Calculated properties

At the PET-OMat-S (machine-learned potential) level, LuAuTe2 [R-3m] shows a lowest optical phonon at the zone centre (negative if imaginary) of 41.58 cm⁻¹.
At the r²SCAN level, NaH2SI [Pmma] shows a lowest optical phonon at the zone centre (negative if imaginary) of 43.71 cm⁻¹, a mean electronic relative permittivity of 2.890 and a long-wavelength refractive index (mean over directions) of 1.700.
According to PET-OMAD-S (machine-learned potential), BiScS3 [P21/m] has a lowest optical phonon at the zone centre (negative if imaginary) of 43.88 cm⁻¹, a mean lattice thermal conductivity at 300 K of 3.275 W/(m K) and a mean lattice thermal conductivity at 300 K with a single isotope of each element of 3.279 W/(m K).
According to r²SCAN, BaSr3Ni4Si4 [I4mm] has a lowest optical phonon at the zone centre (negative if imaginary) of 73.95 cm⁻¹.
At the HSE level, Zr2AgAl [P4/mmm] (+1% uniaxial deformation along [110]) shows a lowest optical phonon at the zone centre (negative if imaginary) of 111.7 cm⁻¹.
At the r²SCAN level, cesium hexafluoroosmate(V) [R-3] (+1.5% uniaxial deformation along [1-100]) shows a lowest optical phonon at the zone centre (negative if imaginary) of 60.28 cm⁻¹.
According to MACE-MPA-0 (machine-learned potential), CoAuAg2 [R3m] (cell parameters taken from PtAuAg2) has a lowest optical phonon at the zone centre (negative if imaginary) of 36.53 cm⁻¹.
According to GGA-PBEsol, In3Al3P2Sb4 [P3m1] has a lowest optical phonon at the zone centre (negative if imaginary) of 25.49 cm⁻¹.
According to PET-OMat-S+D3(BJ) (machine-learned potential), C40 molybdenum disilicide has a lowest optical phonon at the zone centre (negative if imaginary) of 185.2 cm⁻¹.
At the r²SCAN level, NaAuBaSe2 [P2/c] shows a lowest optical phonon at the zone centre (negative if imaginary) of 39.73 cm⁻¹, a mean electronic relative permittivity of 5.076 and a long-wavelength refractive index (mean over directions) of 2.253.
According to PET-MAD-S 1.6 (machine-learned potential), V2Ag [Fmmm] has a lowest optical phonon at the zone centre (negative if imaginary) of 44.64 cm⁻¹.
According to r²SCAN, RuIr7 [Fm-3m] has a lowest optical phonon at the zone centre (negative if imaginary) of 108.9 cm⁻¹.
At the GGA-PBEsol level, Rb2LiYI6 [Fm-3m] shows a lowest optical phonon at the zone centre (negative if imaginary) of -27.73 cm⁻¹.
According to r²SCAN, In2Ga2Sb3As [P3m1] (ε_biax = +1.5% in the (0001) plane) has a lowest optical phonon at the zone centre (negative if imaginary) of 31.87 cm⁻¹.
According to GGA-PBEsol, primitive-mixed CuAu copper zinc tin sulfide (-3.6% (001) biaxial strain, out-of-plane dimension fixed) has a lowest optical phonon at the zone centre (negative if imaginary) of 52.55 cm⁻¹.
At the LDA level, MgBi2ZrO6 [R-3] shows a lowest optical phonon at the zone centre (negative if imaginary) of 100.0 cm⁻¹.